Calculated properties

Zn3Sr2O5 (Immm) by PET-OMat-S (machine-learned potential) (remark: without LO-TO splitting) => maximum zone-center phonon frequency (no LO-TO splitting) 567 cm-1